When KCrH$_{3}$ (space group Pm-3m) is calculated with r²SCAN+rVV10, the ρ$_{calc}$ is 2.70 g/cc, the E$_{coh}$ is 2.51 eV atom⁻¹ and the DOS at E$_{F}$ is 0.113 per eV per atom.